## MgCd2ZnS2O2 in Amm2
PBE results
a: 3.811 Å
lattice constant b: 8.785 Å
unit-cell edge length c: 9.359 Å

## Pb₃S₂Se in P3̄m1
PBEsol results
a: 4.215 Å
unit-cell edge length c: 10.33 Å

## Fe₂SeTe in Pmmn
PBEsol results
a: 3.886 Å
lattice constant b: 4.941 Å
unit-cell edge length c: 6.685 Å
ρ_calc: 8.234 g/cc
average nearest-neighbor distance ⟨d_NN⟩: 2.485 Å
shortest interatomic distance: 2.442 Å

## KBi$_{2}$ in I4$_{1}$/amd, substitutional Rb on the K site, (001)-oriented, in-plane biaxial strain of +3.6%, 1 of 8 sites doped
PBEsol results
a: 6.922 Å
unit-cell edge length c: 9.115 Å
mean dopant–neighbour distance over the 16 closest atoms: 4.025 Å
change in average atomic volume: 0.299 %

## LaAl2Pb2 in P-3m1
PBE results
a: 4.965 Å
unit-cell edge length c: 6.794 Å

## InGaN₂ in P3m1
PBE results
a: 3.393 Å
unit-cell edge length c: 5.554 Å

## SnSeTe in P3m1
PBEsol results
a: 4.106 Å
unit-cell edge length c: 5.529 Å
ρ_calc: 6.693 g/cc
average nearest-neighbor distance ⟨d_NN⟩: 2.883 Å
shortest interatomic distance: 2.844 Å

## Mg2Hg2ZnTe5 in Cm
PBEsol results
a: 14.95 Å
lattice constant b: 4.524 Å
unit-cell edge length c: 11.08 Å
ρ_calc: 5.861 g/cc
average nearest-neighbor distance ⟨d_NN⟩: 2.730 Å
lattice parameter β (conventional cell): 119.3 deg